DFT-PBEsol gives the band of the rock of CH3 bonded to Si (mixed with the antisymmetric Si-C stretch of CH3 bonded to Si; the 3rd highest in wavenumber of 3 such; 2 modes per cell) at the reacting site before the step O-SiMe3* + ZrCl4 → O-ZrCl3* + SiMe3Cl (earlier: SiMe3(NMe2) binds at O-H and loses NMe2 as HNMe2) on low-cristobalite SiO2(101) (single-silanol coverage: 4.9 nm⁻²) (in-plane cell area of 1.6 nm²) (remark: not checked against measurements; less sure, as it couples to atoms that were held) an I_IR per cell (E ⊥ surface) of 0.1 km/mol.